| compound | system | theory | remark | result |
|---|---|---|---|---|
| outward hopping of F atoms at the stepped (211) facet of Rh | initial state: most stable site 2.15–4.3 Å deep, final state: most stable subsurface site down to 2.15 Å, moving atom: the most weakly adsorbed of 4 F per cell (5.6 nm⁻²), others remain adsorbed | BEEF-vdW on rescaled rev-vdW-DF2 geometries | not checked against measurements; the saddle leads to a state with a displaced host atom; not the effective barrier, as the route passes a lower minimum that would trap the atom | energy of the saddle point relative to the starting site (without zero-point energy) 0.20 eV |
| B4 ZnO | Co_Zn center, charge state +1, 4 unpaired electrons, free-carrier scattering neglected, defect concentration 1 × 10²⁰ cm⁻³, directionally averaged | r²SCAN + T-matrix and Boltzmann transport | this method missed its lab check on dopants that give free carriers; the defect's scattering is probably a little low; leaves out scattering by the defect's spin or reorientation; the change in the bonds probably reaches beyond the atoms calculated | lattice thermal conductivity at 300 K (free paths limited by boundaries to 20 nm) 10.3 W/(m K); lattice thermal conductivity at 300 K (free paths limited by boundaries to 100 nm) 20.1 W/(m K); lattice thermal conductivity at 300 K (free paths limited by boundaries to 1000 nm) 33.0 W/(m K) |